DFT results

CrRh$_{4}$Zn$_{3}$ in Pmmm was studied in DFT-r2SCAN, where its chromium 3d density of states at the Fermi energy per eV per chromium atom equals 0.85, its rhodium 4d density of states at the Fermi energy per eV per rhodium atom equals 0.67 and its zinc 3d density of states at the Fermi energy per eV per zinc atom equals 0.020.
La$_{2}$PtGe$_{3}$ in Fmmm was studied in DFT-r2SCAN, where its reflectance at 450 nm equals 44 %, its reflectance at 550 nm equals 46 %, its reflectance at 633 nm equals 46 % and its reflectance at 650 nm equals 47 %.
C$_{16}$H$_{11}$F$_{3}$N$_{2}$O$_{3}$ in P$\bar{1}$ was studied in r2SCAN+rVV10, where its electron DOS effective mass equals 15 m_0, its effective conduction band density of states (300 K) equals 1.4e+21 cm⁻³, its spacing of the two lowest CBs equals 0.00 eV, its effective mass of holes equals 17 m_0, its density-of-states mass m$_{d}$* for holes equals 13 m_0 and its N$_{V}$ (300 K) equals 1.2e+21 cm⁻³.
Within DFT-r2SCAN, LiNb$_{3}$O$_{8}$ in P2$_{1}$/c is found to have a zz component of the Li electric-field-gradient tensor in its principal axis system of 0.034 ×10²¹ V/m², an EFG asymmetry parameter η at the Li site of 0.74, an absolute value of the nuclear quadrupole coupling constant of lithium of 0.033 MHz and a highest zero-field quadrupole resonance frequency of the Li nuclei of 0.018 MHz.
Within DFT-r2SCAN, Ti$_{2}$AuSn in P4/mmm is found to have a V/N of 18 Å^3/atom.
CaAuSb in P6$_{3}$/mmc was studied in DFT-HSE06, where its calculated band gap in the presence of spin-orbit coupling equals 0.00 eV.
CaIn$_{12}$Sn$_{6}$ in R$\bar{3}$ was studied in DFT-r2SCAN, where its occupation n_5p per Sn atom equals 2.5 and its mean energy of the filled tin 5p states measured from the Fermi level equals -2.71 eV.
Within DFT-r2SCAN, BaMg$_{3}$Rh$_{2}$ in Cmcm is found to have an E$_{form}$ of -0.3 eV/atom.
SrCdInCl$_{5}$ in C2/c was studied in r2SCAN+rVV10, where its shortest Cd–Cl distance equals 2.47 angstrom, its shortest Sr–Cl distance equals 2.80 angstrom and its shortest In–Cl distance equals 2.87 angstrom.
SrCrF$_{5}$ in C2/c was studied in r2SCAN+U, where its band gap pressure coefficient equals 25.8 meV/GPa, its calculated volumetric deformation potential of the energy gap equals -1.74 eV, its calculated direct band gap deformation potential ∂E$_{g}$,dir/∂ln V equals -1.74 eV, its d ln μ/d ln V of the magnetic moment μ equals 0.05 and its B equals 67.3 GPa.
CdGaAlTeS$_{3}$ in P1 was studied in r2SCAN+rVV10, where its mean net atomic charge of Cd from Bader analysis equals 0.86 e, its mean net atomic charge of Ga from Bader analysis equals 1.17 e, its mean net atomic charge of Al from Bader analysis equals 2.27 e, its mean net atomic charge of Te from Bader analysis equals -0.78 e and its mean net atomic charge of S from Bader analysis equals -1.17 e.
CdAlBiTe in R3m was studied in HSE06+SOC, where its smallest principal electron effective mass equals 0.017 m_0, its largest eigenvalue of the electron effective-mass tensor equals 0.052 m_0, its electron DOS effective mass equals 0.019 m_0, its effective conduction band density of states (300 K) equals 6.6e+16 cm⁻³, its effective mass of holes equals 0.082 m_0 and its smallest principal hole effective mass equals 0.057 m_0.